{"formula": "TiZn", "sg": "Pmma, orthorhombic", "xc": "r2SCAN", "compression modulus [GPa]": 113}
{"formula": "Tl3CaMn2Cl9", "sg": "P-3m1, trigonal", "xc": "HSE06", "calculated smallest direct band-gap energy Eg,dir [eV]": 4.81, "calculated energy gap including spin-orbit interaction [eV]": 4.42}